DFT results

## LiBr, (001) film, thickness ≈ 14 Å
HSE06@PBE results
calculated direct band gap: 6.099 eV